r2SCAN+rVV10 gives Sc4NiPd2Zn [R-3m] a DOS within ~0.2 eV of E$_{F}$ of 0.662 states/eV per atom. HSE06 predicts that La2Li3AlGe4 [P-4m2] has a DOS within ~0.2 eV of E$_{F}$ of 0.073 states/eV per atom. PBEsol gives Mn$_{4}$WTa$_{5}$ [P4/mmm] (P = 3 GPa) a DOS within ~0.2 eV of E$_{F}$ of 0.509 states/eV per atom. r2SCAN gives RuNb$_{7}$ [Im$\bar{3}$m] a DOS within ~0.2 eV of E$_{F}$ of 1.089 states/eV per atom. PBEsol gives La$_{4}$As$_{2}$SbBi [P2/m] (-2.4% uniaxial strain parallel to [100]) a DOS within ~0.2 eV of E$_{F}$ of 0.173 states/eV per atom, a ΔE vs. the undeformed cell of 3.802 meV/atom and a uniaxial stress σ (positive in tension) of -1.558 GPa. TPSS gives MnMg$_{6}$As$_{2}$ [P$\bar{6}$2m] (-1.5% uniaxial strain parallel to [0001]) a DOS within ~0.2 eV of E$_{F}$ of 0.541 states/eV per atom, a spin polarization near E$_{F}$ of -59.17 % and a largest on-site spin moment of 3.572 μ_B. v2-sregTM gives TiS$_{2}$ [P6$_{3}$/mmc] a DOS within ~0.2 eV of E$_{F}$ of 0.304 states/eV per atom. r2SCAN predicts that NbCoCu4 [F-43m] (-3% biaxial strain in the (001) plane) (remark: doubtful: the average over energy may be far from the value at the Fermi level itself, and can even change the other way) has a DOS within ~0.2 eV of E$_{F}$ of 0.372 states/eV per atom.